Task: estimate the TASK result for C12H12S4 [P21/c, no. 14] (pressurized to 6 GPa).
Answer: CBM effective mass 3.80 m0